Calculated properties

## barium tin lead oxide (Ba4SnPbO8) [P2/m]
MACE-MPA-0 (machine-learned potential) results
volume per atom: 18 Å³ per atom

## lead tin telluride (Pb4SnTe5) [R-3m], (11-20) surface plane, film 9.1 angstroms in thickness
PBEsol results
γ_surf: 0.3 J/m²